Computed values

At the PET-OMat-S (machine-learned potential) level, Co4NiRuCu2 [P2/m] shows a K_0 of 177 GPa.